First-principles data

Q: What does HISS give for interstitial C near the interface of SiO2 on 4H-SiC(11-20) (6.4 Å into the 4H-SiC from interface 1, bonded to 1 C + 2 Si at charge +2, bonded to 1 C + 3 Si at charge -2) (remark: one site in one model; the same calculation in HSE06 missed its lab check)?
A: The +2/+1 trap level above the valence band edge of 4H-SiC is 1.03 eV, the +1/0 trap level above the valence band edge of 4H-SiC is 1.81 eV, the 0/-1 trap level above the valence band edge of 4H-SiC is 2.93 eV and the -1/-2 trap level above the valence band edge of 4H-SiC is 3.24 eV.